Computed values

[PBEsol] ordered W0.375Mo0.625 (space group P4mm, tetragonal): lowest optical phonon frequency at Γ (imaginary shown as negative) = 73.53 cm^-1, basal-plane resistivity due to electron-phonon scattering at 300 K = 5.732 micro-ohm cm, e-ph resistivity at 300 K (I ∥ c) = 7.239 micro-ohm cm, λep = 0.357, average distance an electron travels between collisions at 300 K = 13.20 nm
[rev-vdW-DF2] PdInSn (space group F-43m, cubic): lowest optical phonon frequency at Γ (imaginary shown as negative) = 124.5 cm^-1
[HSE06] Ca4N2ClI (space group P-6m2, hexagonal), under 4 GPa pressure: lowest optical phonon frequency at Γ (imaginary shown as negative) = 71.54 cm^-1
[PET-OMAD-S (machine-learned potential)] Sc2GaN3 (space group P3m1, trigonal), at the lattice parameters of In2GaN3: lowest optical phonon frequency at Γ (imaginary shown as negative) = 105.0 cm^-1
[PBEsol] ZrVAl2 (space group P4/mmm, tetragonal): lowest optical phonon frequency at Γ (imaginary shown as negative) = 109.7 cm^-1, basal-plane resistivity due to electron-phonon scattering at 300 K = 27.18 micro-ohm cm, e-ph resistivity at 300 K (I ∥ c) = 33.87 micro-ohm cm, λep = 0.726, average distance an electron travels between collisions at 300 K = 4.711 nm
[PBEsol] ScZrAl4 (space group F-43m, cubic): lowest optical phonon frequency at Γ (imaginary shown as negative) = 160.1 cm^-1
[LDA] InGaSe2I2 (space group Cm), +0.75% biaxial strain in the (010) plane: lowest optical phonon frequency at Γ (imaginary shown as negative) = 24.51 cm^-1
[PBEsol] vacancy-ordered double perovskite Rb2TiCl6 (space group Fm-3m): lowest optical phonon frequency at Γ (imaginary shown as negative) = 42.80 cm^-1, orientationally averaged electronic relative permittivity εr,∞ = 3.438, long-wavelength refractive index n∞ averaged over polarisation directions = 1.854, extraordinary minus ordinary refractive index = 0.000